Simulation summary

PdNi3Si2 [P4mm]
functional: LDA
density of states within about 0.2 eV of the Fermi energy: 0.149 states/eV per atom

Al₂Ti [#63]
functional: HSE06
density of states within about 0.2 eV of the Fermi energy: 0.498 states/eV per atom